First-principles data

We ran PET-OMAD-S (machine-learned potential) on a Se-for-As substitution (Se(As)) (site 3 of 3) in AsGa2Sb (P3m1, no. 156) (1/9 substitution) and found that its substitution energy is -0.1 eV.
When an In-for-Sn substitution (In(Sn)) in Ge2Se2SnTe (P3m1, no. 156) (1/4 substitution) is calculated with PBEsol, the substitution energy is 0.1 eV.
We ran r²SCAN on an Ir-for-Rh substitution (Ir(Rh)) in GaLi2Rh (F-43m, no. 216) (1/8 substitution) (remark: doubtful) and found that its substitution energy is 0.1 eV.
We ran MACE-MPA-0+D3(BJ) (machine-learned potential) on S substituting for O (4-fold site) in monoclinic ZrO2 (P21/c) (1 in 16) and found that its substitution energy is 4.2 eV.